Calculated properties

- CsRbK2Ca4Bi4 [I4mm], in the CsRbK2Ca4Sb4 lattice: r²SCAN theoretical E_g^dir 1.636 eV